Simulation summary

ωB97X-D3(BJ) run on the transition state of the gas-phase ligand exchange IrCl(CO)3 + SiH(CH3)3 → IrH(CO)3 + SiCl(CH3)3, singlet path, step 2 of 2 finished: magnitude of the imaginary frequency = 184 cm-1, Ir-Si distance (additional bond between the two reactants) = 2.73 Å, Ir-Si Mayer bond order (additional bond between the two reactants) = 0.33, total Hirshfeld charge on the first reactant's atoms = -0.01 e
ωB97X-D3(BJ) run on transition state for the gas-phase protolysis reaction Rh(NH2)2Cl + NH3 → Rh(NH2)3 + HCl, reaction path with 2S+1 = 1 finished: magnitude of the imaginary frequency = 104 cm-1, total Hirshfeld charge on the first reactant's atoms = -0.14 e
ωB97X-D3(BJ) run on the transition state of the gas-phase protolysis BCl(OCH3)2 + CH3OH → B(OCH3)3 + HCl, singlet path finished: magnitude of the imaginary frequency = 295 cm-1, total Hirshfeld charge on the first reactant's atoms = -0.28 e
ωB97X-D3(BJ) run on transition state of the gas-phase protolysis Pt(CH3)CpCl2 + HCl → PtCpCl3 + CH4, reaction path with 2S+1 = 1 finished: magnitude of the imaginary frequency = 82 cm-1, Pt-H distance (additional bond between the two reactants) = 2.03 Å, Pt-H Mayer bond order (additional bond between the two reactants) = 0.17, total Hirshfeld charge on the first reactant's atoms = 0.59 e
ωB97X-D3(BJ) run on transition state of the gas-phase abstraction Hf(N(CH3)2)3Cp + H → Hf(CH3NCH2)(N(CH3)2)2Cp + H2, on the doublet potential energy surface finished: magnitude of the imaginary frequency = 792 cm-1, total Hirshfeld charge on the first reactant's atoms = 0.08 e, net spin population on the first reactant's atoms = 0.43
ωB97X-D3(BJ) run on transition state of the gas-phase ligand exchange Ni(CH2CHCH2)Cp + SiCl4 → NiCpCl + SiCl3CH2CHCH2, triplet PES finished: magnitude of the imaginary frequency = 226 cm-1, total Hirshfeld charge on the first reactant's atoms = 0.00 e, net spin population on the first reactant's atoms = 1.90
ωB97X-D3(BJ) run on transition state of the gas-phase reaction Ti(N(CH3)2)4 + SiH3NHSiH3 → Ti(N(SiH3)2)(N(CH3)2)3 + HN(CH3)2, singlet path, step 2 of 2; second reactant: a molecular model of an imide bridge; surface modeled: silicon nitride finished: magnitude of the imaginary frequency = 76 cm-1, total Hirshfeld charge on the first reactant's atoms = 0.47 e
ωB97X-D3(BJ) run on protolysis transition state (MoI4 + (CH3)3CNH2 → Mo((CH3)3CNH)I3 + HI, gas phase), triplet PES finished: magnitude of the imaginary frequency = 975 cm-1, total Hirshfeld charge on the first reactant's atoms = -0.15 e, net spin population on the first reactant's atoms = 1.94
ωB97X-D3(BJ) run on transition state of the gas-phase ligand exchange Pt(CH3)3Cp + AlCl3 → Pt(CH3)3Cl + AlCpCl2, step 1 of 2 along the singlet reaction coordinate finished: magnitude of the imaginary frequency = 78 cm-1, total Hirshfeld charge on the first reactant's atoms = 0.37 e
ωB97X-D3(BJ) run on the transition state of the gas-phase abstraction Ta(CH3O)5 + H → Ta(CH3O)4(HCHO) + H2, doublet path finished: magnitude of the imaginary frequency = 1317 cm-1, total Hirshfeld charge on the first reactant's atoms = 0.05 e, net spin population on the first reactant's atoms = 0.55
ωB97X-V run on the transition state of the gas-phase ligand exchange Mo(CH3)F5 + Al(CH3)3 → Mo(CH3)2F4 + Al(CH3)2F, singlet path finished: magnitude of the imaginary frequency = 122 cm-1, total Hirshfeld charge on the first reactant's atoms = 0.19 e
ωB97X-D3(BJ) run on the transition state of the gas-phase ligand exchange Ti(CH3)2Cp2 + Zn(C2H5)2 → Ti(C2H5)(CH3)Cp2 + Zn(C2H5)(CH3), singlet path finished: magnitude of the imaginary frequency = 103 cm-1, Ti-Zn distance (additional bond between the two reactants) = 2.65 Å, Ti-Zn Mayer bond order (additional bond between the two reactants) = 0.24, total Hirshfeld charge on the first reactant's atoms = 0.05 e